Simulation summary

vacuum-separated Hf0.5Zr0.5O2 (111) slab containing 6 cation planes and constructed from the non-centrosymmetric orthorhombic structure (space group Pca2_1), polar axis c, Hf and Zr in alternate planes, with 1 × (OH⁻ added on the positive face and H⁺ added on the negative face), doped with 2 La for Hf and 1 O vacancy per 45 Å² cell, dopants in the middle layers
functional: r2SCAN+rVV10
remark: not checked against measurements; the doped film is only metastable
mean CN_eff(La): 7.85
mean La–ligand bond length: 2.452 Å
mean La Bader charge: 2.14 e
min. La–La pair distance: 3.53 Å
shortest La–V_O distance: 3.43 Å
average bond vector change in regions remote from the dopants: 0.10 Å